1. monoclinic SrBa₂PbTeSe₃ (space group Pm): G0W0+BSE index of refraction at 589 nm (excitons included) 2.753
2. tetragonal Sr₂F₂ClBr (space group P4mm), in the unit cell of Ba₂F₂ClBr: HSE06+BSE index of refraction at 589 nm (excitons included) 1.829